DFT results

crystal  space group  method  result
monoclinic Ba2CoPdO6  C2/m  r²SCAN+U  site moments (Pd) 0.19 μB
CrTaSe5  P21/m  r²SCAN+rVV10  site moments (Cr) 2.82 μB; site moments (Ta) 0.04 μB